Compound  System  Method  Remark  Average initial-state O 1s BE shift vs. the same atoms in the defect-free cell [eV]
amorphous InGaZnO4 generated with a cooling rate of 270 K/ps  17 O atoms (those within 4 Å of the defect) at an O vacancy holding two H (charge 0; as two H on metals; the missing O was bonded to 2 In and 2 Ga; nearest metals Ga at 1.8 Å, In at 2.1 Å, Ga at 2.4 Å, In at 2.5 Å and In at 3.6 Å)  DFT (r2SCAN)  not checked against measurements; a learned potential made the glass  0.06